{"formula": "Au3Ag7Sn", "sg": "P3m1", "case": "neutral Au_Ag (next to 7 Ag, 2 Au and 2 Sn), calculated in a cell of 33 atoms", "xc": "optB88-vdW", "average DOS within approximately ±0.4 eV of the Fermi level [states/eV per atom]": 0.291}
{"formula": "D019 WCo3", "sg": "P63/mmc", "xc": "optB86b-vdW", "average DOS within approximately ±0.4 eV of the Fermi level [states/eV per atom]": 0.836, "spin polarization ratio near the Fermi energy [%]": -4.42, "maximum spin magnetic moment on a single atom [μB]": 0.294}